We ran optB86b-vdW on monoclinic As1 Sb1 Sn1 Te1 [P2_1/m, No. 11] and found that its mass per unit volume is 6.51 g/cm3 and its density of states at the Fermi level is 0.09 per eV per atom.